* NaCl-type tin monoarsenide: revTPSS formation enthalpy -0.14 eV per atom
* ordered Sc₀.₅In₀.₅N (space group P4̄m2): revPBE formation enthalpy -0.81 eV per atom
* TaIrO₄ (space group P2₁/c): MACE-MPA-0 (machine-learned potential) formation enthalpy -1.85 eV per atom
* Sr₂SO (space group P4/mmm): GGA-PBE (remark: doubtful: it includes the strain energy of another functional's geometry) formation enthalpy -2.20 eV per atom